Calculated properties

orthorhombic Pd2B (001) surface (Pnnm), d_slab = 6.2 Å by LDA (remark: doubtful: it includes the strain energy of another functional's geometry) -> E_surf 2.42 J/m2
hexagonal CaYPd4Al2 (11-20) surface (P-6m2), d_slab = 10.8 Å by PBEsol -> E_surf 1.37 J/m2
brookite titanium dioxide (010) surface, d_slab = 13.8 Å by PBEsol -> E_surf 1.02 J/m2; vs experimental value: TiO2 (brookite, Pbca): mean surface energy = 1 J/m² (calorimetry)
tetragonal WCo3 (100) surface (I4/mmm), d_slab = 3.6 Å by PBEsol -> E_surf 3.38 J/m2
cubic Ni2As (111) surface (Fm-3m), d_slab = 9.3 Å by PBEsol -> E_surf 1.01 J/m2
ZrAuIn (F-43m), (110) surface, 15.9 Å film by PBEsol -> E_surf 1.82 J/m2
monoclinic Pt2GeSi2 (010) surface (P21/m), d_slab = 7.2 Å by r2SCAN (remark: doubtful: it includes the strain energy of another functional's geometry) -> E_surf 1.44 J/m2
TiGeO4 (I-4m2), (100) surface, 9.3 Å film by HSE06 -> E_surf 0.97 J/m2
monoclinic In5Sn2 (001) surface (C2/m), d_slab = 14.7 Å by r2SCAN (remark: doubtful: it includes the strain energy of another functional's geometry) -> E_surf 0.37 J/m2
tetragonal MgHfNi2Bi2 (110) surface (I-42d), d_slab = 8.7 Å by PET-OMat-S+D3(BJ) (machine-learned potential) -> E_surf 1.50 J/m2
trigonal FeCoNi2 (11-20) surface (P-3m1), d_slab = 6.2 Å by PBEsol -> E_surf 2.77 J/m2
cubic ScRhCuAl (110) surface (F-43m), d_slab = 13.1 Å by HISS (remark: doubtful: it includes the strain energy of another functional's geometry) -> E_surf 1.50 J/m2
orthorhombic Co2NiAgAl4 (100) surface (Cmmm), d_slab = 9.1 Å by PBEsol -> E_surf 1.96 J/m2
monoclinic Ir2Ni8Zn (001) surface (C2/m), d_slab = 10.9 Å by BEEF-vdW (remark: doubtful: it includes the strain energy of another functional's geometry) -> E_surf 2.54 J/m2
Sc6PtSe2 (P-62m), (10-10) surface, 19.4 Å film by PBEsol -> E_surf 0.86 J/m2
orthorhombic CsAgCl2 (001) surface, d_slab = 5.5 Å by r2SCAN -> E_surf 0.17 J/m2